Computed values

Q: What does HSE give for a neutral Sr-on-Bi antisite in SrAuBiSe3 (space group P21/m) (24-atom cell)?
A: The computed gap between filled and empty levels is 0.000 eV.

Q: What does LDA give for a sheet of Sc2BiSbTe6 (space group Cm) (2 layers) (remark: doubtful)?
A: The electron affinity is 4.7 eV.

Task: estimate the GGA-PBEsol result for the Al3InP4 (010) surface (space group Cm, No. 8) (film thickness 9.8 Å).
Answer: surface energy 0.8 J/m²

Q: What does GGA-PBEsol give for a Hf_Nb center in Al11NbTi4 (space group P4mm, No. 99) (1 out of 4)?
A: The density of states within about 0.4 eV of the Fermi level is 0.441 states/eV per atom.